With one-shot HSE06 on r2SCAN+rVV10 orbitals and geometries, we obtain for a substrate-free HfO₂ film 8 cation layers thick, cut parallel to the (100) plane of the tetragonal P42/nmc crystal (indexed on a 3.6 × 3.6 × 5.2 Å cell, with 1 × (O replaced by 2 Cl) on each face per 37 Å² cell) (remark: not checked against measurements; it may have no barrier to the lower form; only metastable; the k-mesh can miss a band edge) an ionisation energy (mean of both faces) of 8.94 eV, an electron affinity (mean of both faces) of 3.72 eV and a calculated band gap (counting any surface states) of 5.2 eV.
With r2SCAN+rVV10, we obtain for an unsupported 5-cation-layer ZrO₂ (100) slab cleaved from the centrosymmetric orthorhombic Pbcn phase (indexed on a 5.0 × 5.6 × 5.2 Å cell, bare) (remark: the same calculation in HSE06 missed its lab check; the Pbcn crystal isn't quite a minimum; it may have no barrier to the lower form; only metastable; the k-mesh can miss a band edge) an ionisation energy (from the bulk band edge, mean of both faces) of 7.89 eV.
With one-shot HSE06 on r2SCAN+rVV10 orbitals and geometries, we obtain for a free-standing (001) film of 7 cation layers cut from brookite (Pbca) TiO2 (indexed on a 9.2 × 5.4 × 5.1 Å cell, bare) (remark: not checked against measurements; the k-mesh can miss a band edge) an ionisation energy (mean of both faces) of 8.23 eV.
With r2SCAN+rVV10, we obtain for a free-standing (001) film of 8 cation layers cut from non-polar orthorhombic (Pbcn) Hf0.5Zr0.5O2 (indexed on a 5.0 × 5.7 × 5.2 Å cell, Hf and Zr in alternate planes, bare) (remark: the same calculation in HSE06 missed its lab check; the k-mesh can miss a band edge) an ionisation energy (from the bulk band edge, mean of both faces) of 7.49 eV.